Computed values

crystal	space group	system	measured	functional	remark	result
Ti<sub>5</sub>Al<sub>2</sub>N<sub>3</sub>	R-3m	-	-	r²SCAN	-	shear modulus 132 GPa; elastic modulus (E) 320 GPa
TiMnBi<sub>2</sub>O<sub>6</sub>	P2<sub>1</sub>	-	-	a switching path (energies and Berry phases in r²SCAN+U)	-	intrinsic ferroelectric switching field E<sub>sw</sub> 6.1 MV/cm
Hf<sub>4</sub>TeS	P-3m1	without spin polarization	-	r²SCAN	-	E<sub>form</sub> -0.81 eV per atom
Sn<sub>2</sub>ZrO<sub>6</sub>	Cmmm	-	-	r²SCAN	-	r2SCAN high-frequency relative permittivity 4.30
AlIn<sub>2</sub>AuPd<sub>2</sub>Ti<sub>3</sub>Li<sub>2</sub>	I-4m2	-	-	r²SCAN	-	net magnetic moment μ 0.00 Bohr magnetons per atom
GaCrO3	R3c	(11-20) surface	-	r²SCAN	-	surface formation energy 1.93 J/m^2
VLi<sub>2</sub>Te<sub>2</sub>	R-3m	-	-	HSE06+D3	-	atomic volume 20.7 Å3/atom
Ag2BiNi2V2O8(AsO4)	I41/acd	temperature: 300	-	r²SCAN+U	without scattering by spins	largest eigenvalue of κ<sub>lat</sub> (r2SCAN+U, phonon BTE, T = 300 K) 1.10 W/(m·K); average lattice thermal conductivity of the isotopically pure crystal at 300 K (BTE, r2SCAN+U) 1.08 W/(m·K); κ<sub>ph</sub>,a (300 K, r2SCAN+U BTE) 1.10 W/(m·K); r2SCAN+U phonon thermal conductivity in the b direction at 300 K from the Boltzmann transport equation 1.10 W/(m·K); r²SCAN+U Boltzmann transport lattice thermal conductivity κ<sub>lat</sub> along [001] at 300 K 1.03 W/(m·K)
BeCd<sub>2</sub>HgTe<sub>4</sub>	Pmn2<sub>1</sub>	-	-	G0W0 from r²SCAN (with r²SCAN's spin-orbit coupling added)	-	theoretical smallest direct gap from G0W0 with spin-orbit coupling 1.59 eV; theoretical energy difference between the lowest direct and fundamental quasiparticle gaps (G₀W₀ including spin–orbit coupling) 0.00 eV
TiSi<sub>39</sub>C<sub>40</sub>	Pm	wavelength: 355, thickness: 2000, diameter: 80, bias: 5, gap: G0W0, bands: semilocal	-	a photodiode's simulation (drift-diffusion, with G0W0's gap and AMSET on r²SCAN's bands)	-	photodiode cut-off frequency 10.08 GHz; quantum efficiency at a wavelength of 355 nm 4 %; bandwidth × quantum efficiency 0.37 GHz; saturation photocurrent density 1313.5 A/cm²
Na<sub>2</sub>SbBr<sub>5</sub>	C2	(0 1 0) slab	-	r²SCAN+rVV10	-	surface formation energy 0.19 J/m^2
Rh<sub>2</sub>CoO<sub>4</sub>	Fd-3m	-	-	r²SCAN	-	bulk modulus K 203 GPa
GaAlN2	P3m1	-	-	HISS	-	theoretical HISS band gap 5.11 eV; theoretical difference between the lowest direct and fundamental band gaps (E<sub>dir</sub> − E<sub>g</sub>) in HISS 0.00 eV
TiHfO<sub>4</sub>	P2/c	-	TiHfO4 (orthorhombic, Pbcn): optical gap 3.42 eV (film, annealed, indirect allowed transition, XPS Hf:Ti 0.38:0.62, optical absorption)	HSE	-	theoretical E<sub>g</sub> 4.94 eV
Cu<sub>2</sub>YO<sub>4</sub>	I4<sub>1</sub>/a	-	-	r²SCAN+U	-	atomic volume 10.9 Å3/atom
Al<sub>3</sub>ScC<sub>2</sub>N	P6<sub>3</sub>/mmc	-	-	a learned potential, on a structure that the potential relaxed and DFT didn't	-	volume after relaxation with a machine-learning interatomic potential instead of DFT 11.05 Å3/atom; formation energy from a machine-learning potential on its own relaxed structure without DFT relaxation -0.719 eV per atom; ΔE<sub>MLIP</sub> vs. competing phases (MLIP-relaxed, not DFT-relaxed) 158 meV per atom
ZnSnP2	Pna21	(110) surface	-	r²SCAN	may be polar	surface formation energy 0.75 J/m^2
W<sub>3</sub>Mg<sub>2</sub>O<sub>8</sub>	P6<sub>3</sub>mc	-	-	r²SCAN	without LO-TO splitting	highest phonon wavenumber at q = 0 (without LO–TO splitting) 843 cm-1
AlCu<sub>3</sub>Li<sub>2</sub>	P6<sub>3</sub>/mmc	-	-	r²SCAN	-	net magnetic moment μ 0.00 Bohr magnetons per atom
Al<sub>6</sub>Tl<sub>8</sub>Si<sub>6</sub>O<sub>24</sub>ClF	P23	-	-	r²SCAN	-	net magnetic moment μ 0.00 Bohr magnetons per atom
BaSr3Ti4O12	P4/mmm	-	-	the Bethe-Salpeter equation for an X-ray absorption spectrum (on r²SCAN's bands)	at one of O's 5 sites	Bethe–Salpeter O 1s photoabsorption cross section at the lowest-energy peak 1.76 Mb
AlDyB<sub>4</sub>	Pbam	-	-	r²SCAN	-	E<sub>form</sub> -0.56 eV per atom
YNa<sub>3</sub>Br<sub>6</sub>	P2<sub>1</sub>/c	-	-	r²SCAN	-	bulk modulus K 19 GPa
Os<sub>2</sub>RuZr<sub>6</sub>	I4/mcm	(0 0 1) slab	-	r²SCAN	-	workfunction 3.83 eV
B<sub>2</sub>AsP	I-42d	-	-	G0W0 from r²SCAN (with r²SCAN's spin-orbit coupling added)	-	theoretical smallest direct gap from G0W0 with spin-orbit coupling 2.21 eV; theoretical energy difference between the lowest direct and fundamental quasiparticle gaps (G₀W₀ including spin–orbit coupling) 0.20 eV
A15 W<sub>3</sub>Si	-	(2 2 1) slab	-	r²SCAN	-	surface formation energy 2.98 J/m^2
Ag2Mg7Cd4I18Br6	P312	-	-	r²SCAN+rVV10	-	atomic volume 32.1 Å3/atom
NOPF<sub>6</sub>	P2<sub>1</sub>	-	-	r²SCAN+rVV10	-	net magnetic moment μ 0.00 Bohr magnetons per atom
Rb4O	I4/mmm	(116) surface	-	r²SCAN+rVV10	-	surface formation energy 0.17 J/m^2
KBaNb2O6	Fm-3m	-	-	G0W0 from r²SCAN	-	quasiparticle band narrowing at the Fermi energy (G₀W₀ on top of r²SCAN) 8 %; occupied band width W<sub>occ</sub> (G0W0 starting from r²SCAN) 0.65 eV; Fermi-level renormalisation factor Z from single-shot GW on r²SCAN 0.64
Ni<sub>5</sub>O<sub>4</sub>S	P6<sub>3</sub>/mmc	compare: mixture	-	DFT-LDA	-	theoretical LDA band gap 0.00 eV
chalcopyrite CuBSe<sub>2</sub>	-	-	-	HSEsol	-	net magnetic moment μ 0.00 Bohr magnetons per atom